{"formula": "Y15WO18(O2)7(1 2 0) surface", "sg": "Cm", "xc": "r2SCAN", "surface formation energy [J/m^2]": 0.66}
{"formula": "Ba8W16SiO51(TeO3)7", "sg": "Cm", "xc": "r2SCAN", "volume [Å³ per atom]": 14.7}
{"formula": "tantalum(V) oxide (Ta2O5)", "sg": "Pmmn", "xc": "r2SCAN", "net magnetization [Bohr magnetons per atom]": 0.00}
{"formula": "KVOF4(0 1 0) surface", "sg": "P21/c", "xc": "r2SCAN", "surface formation energy [J/m^2]": 0.11}
{"formula": "Fe5B2", "sg": "C2/c", "xc": "r2SCAN", "calculated band gap Eg [eV]": 0.00}
{"formula": "Ba5Ti2W2O15", "sg": "P-3m1", "xc": "HSE06", "calculated band gap Eg [eV]": 3.66}
{"formula": "Sc2InN", "sg": "P63/mmc", "xc": "r2SCAN", "formation enthalpy [eV/atom]": -1.33}
{"formula": "Ca2AlO3Br", "sg": "P4/nmm", "case": "site: Ca2", "xc": "r²SCAN+U, at the excited state's structure", "E_CBM − E(Ce³⁺ 5d) [eV]": 1.11}
{"formula": "MgPt5", "sg": "Cmmm", "xc": "r2SCAN", "net magnetization [Bohr magnetons per atom]": 0.00}
{"formula": "HgZn15Nb8N24", "sg": "P1", "xc": "r²SCANh", "calculated band gap Eg [eV]": 2.98}
{"formula": "orthorhombic CaMoO3", "xc": "r²SCAN+U", "remark": "without LO-TO splitting", "maximum zone-center phonon frequency (no LO-TO splitting) [1/cm]": 744}
{"formula": "L11 PdPt", "sg": "R-3m", "case": "(01-15) surface", "xc": "r2SCAN", "workfunction [eV]": 5.17}